Calculated properties

CoNi3Ag2 in P2/m, no. 10, fixed CoNi3Cu2 cell | DFT-r2SCAN (remark: without LO-TO splitting) | highest optical phonon frequency at Γ: 361 cm⁻¹
Ti2WIn in P4/mmm, no. 123 | AM05 (remark: without LO-TO splitting) | highest optical phonon frequency at Γ: 286 cm⁻¹
TaGa2Al in I4/mmm, no. 139 | DFT-PBEsol (remark: without LO-TO splitting) | highest optical phonon frequency at Γ: 338 cm⁻¹
2-MnP4 in P-1, +1% biaxial strain in the (010) plane | DFT-r2SCAN (remark: without LO-TO splitting) | highest optical phonon frequency at Γ: 520 cm⁻¹
AgAuS2 in C2/m, no. 12 | r2SCAN+D3(BJ) (remark: without LO-TO splitting) | highest optical phonon frequency at Γ: 327 cm⁻¹
Al4NSb3 in I-42m, no. 121 | MACE-MPA-0 (machine-learned potential) (remark: without LO-TO splitting) | highest optical phonon frequency at Γ: 504 cm⁻¹
Cd4Hg2Se2TeS3 in C2, no. 5, at p = 2 GPa | Stillinger-Weber (force field) (remark: without LO-TO splitting) | highest optical phonon frequency at Γ: 367 cm⁻¹
ScAgZn2 in F-43m | HISS (remark: without LO-TO splitting) | highest optical phonon frequency at Γ: 243 cm⁻¹